Calculated properties

1. tetragonal SbBO4 in No. 141: DFT (r2SCAN) r2SCAN electronic dielectric constant 4.15